Simulation summary

formula	method	remark	result
gas-phase reaction Al(CH3CH(CH3)O)(N(CH3)2)2 → AlH(CH3CH(CH3)O)(N(CH3)2) + CH3NCH2	PBE0-D3(BJ)	not checked against measurements	ΔH_298K of reaction 173.1 kJ/mol; entropy change of the reaction at 298 K and 1 bar 174 J/(mol K)
gas-phase reaction RuO2 → RuO + O	PBE0-D3(BJ)	not checked against measurements; spin-orbit coupling is treated only roughly	ΔH_298K of reaction 489.6 kJ/mol; entropy change of the reaction at 298 K and 1 bar 133 J/(mol K)
bimolecular gas-phase exchange Co(CH2CHCH2)(CO)3 + SiH2Cl2 → CoCl(CO)3 + SiH2ClCH2CHCH2	ωB97M-V//ωB97X-D3(BJ)	not checked against measurements	298 K reaction enthalpy 2.4 kJ/mol; ΔrG(100 °C, 1 bar) -19.1 kJ/mol; ΔrG(200 °C, 1 bar) -24.0 kJ/mol; ΔrG(300 °C, 1 bar) -28.9 kJ/mol; ΔrG(400 °C, 1 bar) -33.6 kJ/mol
the gas-phase reaction Al(MeCp)(CH3)2 → AlH(CH3)2 + cyclo[C(CH2)CHCHCHCH]	r2SCAN+rVV10//PBE0-D3(BJ)	the same calculation in ωB97M-V missed its lab check	ΔH_298K of reaction 204.3 kJ/mol